DFT results

| crystal | space group | system | functional | remark | result |
|---|---|---|---|---|---|
| PtCoNi₂Si₈ | P4mm | - | DFT (PBE) | - | DOS near E_F (about ±0.4 eV) 0.218 states/eV per atom |
| ordered Hf₀.₅Zr₀.₅C | P4/mmm | - | DFT (PBE) | - | DOS near E_F (about ±0.4 eV) 0.151 states/eV per atom |
| WMo₂VSe₈ | Pmm2 | - | GFN1-xTB (tight binding) | doubtful: it relaxed to a cell whose proportions differ from the given one's by over 8% | DOS near E_F (about ±0.4 eV) 0.456 states/eV per atom |
| Zr₄Co₇Ge₆ | Im-3m | +1% strain applied along the [001] axis | DFT (PBE) | - | DOS near E_F (about ±0.4 eV) 0.539 states/eV per atom; strain energy 0.981 meV/atom; σ (uniaxial, tension positive) 2.159 GPa |
| CoNi₂B₃ | C2/m | - | DFT-LDA | - | DOS near E_F (about ±0.4 eV) 0.370 states/eV per atom |
| Sc₂InAl₃Cu₃O₁₂ | Cm | - | DFT (PBEsol) | - | DOS near E_F (about ±0.4 eV) 0.343 states/eV per atom; spin polarization near E_F -54.43 %; largest local magnetic moment (spin contribution) 0.583 μ_B |
| Mo4GaSe8 | F-43m | - | PBE+rVV10L | doubtful | DOS near E_F (about ±0.4 eV) 0.370 states/eV per atom; spin polarization near E_F -29.21 % |
| Cu₄Mn₄PAs₃ | Amm2 | biaxially strained by +1% in the (001) plane | DFT (PBEsol) | not the ground state | DOS near E_F (about ±0.4 eV) 0.654 states/eV per atom; spin polarization near E_F -12.78 %; largest local magnetic moment (spin contribution) 2.875 μ_B; strain energy 0.519 meV/atom |
| Pt4CuAl10 | I4/mmm | - | DFT-LDA | - | DOS near E_F (about ±0.4 eV) 0.366 states/eV per atom |
| In₃NAsSb | P3m1 | under 1.5 GPa | DFT (PBEsol) | - | DOS near E_F (about ±0.4 eV) 0.153 states/eV per atom |
| RuCuAl₂ | Cmmm | biaxially strained by -0.5% in the (100) plane | SCAN | - | DOS near E_F (about ±0.4 eV) 0.288 states/eV per atom |
| Mg₃PdNi₈ | P-4m2 | - | revPBE | - | DOS near E_F (about ±0.4 eV) 0.990 states/eV per atom |
| RuZrMo₄N₆ | P3m1 | using the HfZrMo₄N₆ cell parameters | DFT-LDA | - | DOS near E_F (about ±0.4 eV) 0.569 states/eV per atom |
| Zr₃Ta₃C₄Ge₂ | P3m1 | - | DFT-LDA | - | DOS near E_F (about ±0.4 eV) 0.548 states/eV per atom |
| Ba₂YTi₃O₈ | P4/mmm | - | DFT (PBEsol) | - | DOS near E_F (about ±0.4 eV) 0.316 states/eV per atom |
| TaCoAl₁₀ | R-3 | biaxially strained by -2.4% in the (0001) plane | DFT (PBEsol) | - | DOS near E_F (about ±0.4 eV) 0.356 states/eV per atom; strain energy 12.59 meV/atom; average in-plane normal stress (+ tensile, − compressive) -5.691 GPa |
| NiMn | P4/mmm | using the PtMn cell parameters | r2SCAN meta-GGA | - | DOS near E_F (about ±0.4 eV) 0.595 states/eV per atom; maximum zone-centre phonon frequency ω_max of the modelled cell 186.7 cm-1; largest local magnetic moment (spin contribution) 4.092 μ_B |
| RuCoNi₂Si₈ | Cm | +2% strain applied along the [100] axis | r2SCAN meta-GGA | - | DOS near E_F (about ±0.4 eV) 0.259 states/eV per atom |
| chromium mononitride | I4/mmm | +2% strain applied along the [001] axis | DFT-LDA | doubtful | DOS near E_F (about ±0.4 eV) 0.777 states/eV per atom |
| tungsten triselenide | C2/m | - | DFT (PBEsol) | - | DOS near E_F (about ±0.4 eV) 0.556 states/eV per atom |
| Pd₂CuSn | P3m1 | under 8 GPa | DFT (PBEsol) | - | DOS near E_F (about ±0.4 eV) 0.495 states/eV per atom |
| Ti₃C₂Si MAX phase | - | +1% strain applied along the [1-100] axis | DFT-LDA | - | DOS near E_F (about ±0.4 eV) 0.315 states/eV per atom |
| copper peroxide | Fd-3m | under biaxial strain of +2% in the (001) plane, other dimensions fixed | DFT (PBEsol) | - | DOS near E_F (about ±0.4 eV) 1.125 states/eV per atom; largest local magnetic moment (spin contribution) 0.002 μ_B |
| NbW₃Si₈ | Cmmm | +2% strain applied along the [010] axis | r2SCAN meta-GGA | - | DOS near E_F (about ±0.4 eV) 0.227 states/eV per atom |